Formula & Symmetry & System & Method & Smallest-magnitude principal value of the ¹⁴N hyperfine tensor [MHz] & Intermediate-magnitude principal value of the ¹⁴N hyperfine tensor [MHz] & Largest-magnitude principal component of the nitrogen-14 hyperfine interaction [MHz] & Core spin-polarisation contribution to the ¹⁴N Fermi contact term [MHz] \\
\hline
wurtzite AlN & P6₃mc, No. 186 & substitutional Pd impurity at the Al site (Pd_Al), charge 0, spin 3/2, about C3v symmetry, nucleus: N with 4 Al at 1.89 to 1.91 Å, 3.07 Å from the atom with the most spin & HSE06 & 0.89 & 0.89 & 2.17 & -0.39 \\